TlZr5 (space group No. 65) was studied in DFT (r2SCAN), where its longest distance from Zr to its first shell of neighbours equals 3.231 Å.
Si3Ti2Zr3 (space group No. 63) was studied in DFT (r2SCAN), where its longest distance from Zr to its first shell of neighbours equals 3.076 Å.
CsTe5UZr (space group No. 51) was studied in DFT (PBEsol), where its longest distance from Zr to its first shell of neighbours equals 3.099 Å.
Within DFT (r2SCAN), CoGeZr (space group No. 62) (uniaxial strain ε = +1% along [010]) is found to have a longest distance from Zr to its first shell of neighbours of 3.500 Å and a mean transverse strain of -0.313 %.
Within r2SCAN+D3(BJ), Te5Zr (space group No. 63) is found to have a longest distance from Zr to its first shell of neighbours of 2.998 Å.
Al2BaO6Zr (space group No. 14) (at 2.5 gigapascals) was studied in DFT (r2SCAN), where its longest distance from Zr to its first shell of neighbours equals 2.283 Å and its change in volume equals -1.878 %.
Within DFT (r2SCAN), PdSiZr (space group No. 62) (+3% (001) biaxial strain) is found to have a longest distance from Zr to its first shell of neighbours of 3.559 Å and a strain normal to the (001) plane of -1.956 %.
Within DFT (r2SCAN), ordered Zr1.5Ti0.5NbGe2 (space group No. 38) is found to have a longest distance from Zr to its first shell of neighbours of 2.863 Å.
ordered Zr0.5Ti0.5Te2 (space group No. 10) (+1.2% (100) biaxial strain) was studied in r2SCAN+D3(BJ), where its longest distance from Zr to its first shell of neighbours equals 2.891 Å and its strain normal to the (100) plane equals -0.619 %.